First-principles data

According to r²SCAN, NbVIr10 in C2/m has a heat of formation of -0.37 eV per atom. At the r²SCAN level, Co4Mn3 in I4/mmm (remark: doubtful: it includes the strain energy of another functional's geometry) shows a heat of formation of -0.10 eV per atom.